{"compound": "Hf2TaS3Te3", "space_group": "P3m1", "method": "LDA", "density of states within about 0.2 eV of the Fermi energy [states/eV per atom]": 0.520}
{"compound": "copper zirconium phosphide Cu2ZrP2", "space_group": "P-3m1", "system": "+3% uniaxial strain along [0001]", "method": "r2SCAN", "lowest ω_opt(Γ) (< 0 if imaginary) [cm⁻¹]": 108.1}